Calculated properties

compound, space group, case, method, remark, vacuum work function [eV], experiment
Ca4Sb2N, I4/mmm, "(100) surface, 7.1 Å film", r2SCAN+SOC, -, 3.43, -
BaScIrO₆, No. 149, "(112̄0) slab, 8.0 Å thick", GGA-PBEsol, -, 5.82, -
In₂AlF₆, No. 12, "(010) slab, 3.6 Å thick", r2SCAN+D4, doubtful, 5.59, -
Hf₂Mo₃Si₄, No. 14, "(100) slab, 12.5 Å thick", r2SCAN+SOC, -, 4.60, -
TiNiCuAl, -, "thin film exposing the (110) face, around 8 angstroms thick, outermost aluminum swapped out for iridium", HSE, -, 4.74, -
PdAu₂Cu₂Zn₂, -, "thin film exposing the (001) face, thickness: approx. 12 Å, indexing: ordered cell", HSE, doubtful, 4.42, -
Cs5CuBi2, R-3m, "(10-10) surface, 5.6 Å film", optB88-vdW, -, 1.76, -
Ti₅WRu₆, -, "thin film exposing the (001) face, ~13 Å thick ({110} of the parent cubic lattice), outermost Ru replaced by Al", SG4, -, 4.47, -
Pb5SnS6, C2/m, "(010) surface, 6.2 Å film", HSE, doubtful, 3.78, -
Pd₅S₂, No. 15, "(001) slab, 5.3 Å thick", GGA-PBEsol, -, 5.30, -
YB4, P4/mbm, "(101) surface, 6.9 Å film", TM, -, 4.07, "YB4 (phase not stated): work function 3.2 eV (1530 to 1890 K, Richardson value, powder cathode on Ta after conditioning, thermionic emission)"
RuNi₂Cu₂, No. 166, "(101̄1) slab, 4.4 Å thick", GGA-PBEsol, -, 4.77, -